Calculated properties

Sc6In2ON [P4/mmm] was studied in PBEsol, where its ΔE_f equals -1.42 eV atom⁻¹. rhombohedral InCa8N4 [R-3m] was studied in PET-OMat-S (machine-learned potential), where its polycrystalline shear modulus in the Voigt-Reuss-Hill approximation equals 11.72 GPa, its Young's modulus (Voigt–Reuss–Hill average) equals 30.53 GPa, its stiffness matrix element C11 equals 84.28 GPa, its stiffness matrix element C12 equals 23.75 GPa, its stiffness matrix element C13 equals 8.96 GPa and its stiffness matrix element C33 equals 25.13 GPa. Within TM, rock-salt TiC [Fm-3m] (+0.5% [110] uniaxial strain) is found to have a calculated energy band gap of 0.00 eV. Within PET-OMAD-S (machine-learned potential), rhombohedral Al2In2ScSb5 [R3m] is found to have a ΔE_f of -0.14 eV atom⁻¹.